Calculated properties

amorphous InGaZnO4 of low density (4.75 g/cm³), O atom (bonded to 3 In and 1 Zn; 3.99 Å from the defect) at interstitial H (charge -1; as a hydroxyl; nearest metals In at 2.6 Å, Zn at 2.7 Å, In at 2.7 Å, Ga at 3.0 Å and Ga at 3.1 Å) | HSE06 on r²SCAN geometries (remark: such values missed their lab check; a learned potential made the glass; metals trap two of the electrons, and in HSE06 such forms are almost never as stable as charge +1) | quadrupole coupling C_Q of ¹⁷O: 3.04 MHz